Computed values

At the GGA-PBEsol level, Ti9CuC6Sb2 (space group C2/m) shows a rigidity modulus of 92 GPa and an elastic modulus of 234 GPa. According to r²SCAN, In6IrO12 (space group R-3) has a rigidity modulus of 63 GPa and an elastic modulus of 169 GPa. At the r²SCAN level, C6Ga2Hf9 (space group P-31m) shows a rigidity modulus of 101 GPa and an elastic modulus of 246 GPa. At the r2SCAN+rVV10 level, 1T-NiTe2 shows a rigidity modulus of 27 GPa and an elastic modulus of 69 GPa. At the r²SCAN level, Sc5Hf6N12 (space group C2/m) shows a rigidity modulus of 164 GPa and an elastic modulus of 395 GPa. At the r²SCAN level, Nb3Cu (space group P4/nmm) shows a rigidity modulus of 40 GPa and an elastic modulus of 110 GPa. At the r²SCAN level, KO6SbSr3 (space group C2/c) shows a rigidity modulus of 42.9 GPa and an elastic modulus of 109 GPa. According to r²SCAN, Sc5O4N2 (space group P-3m1) has a rigidity modulus of 94 GPa and an elastic modulus of 239 GPa.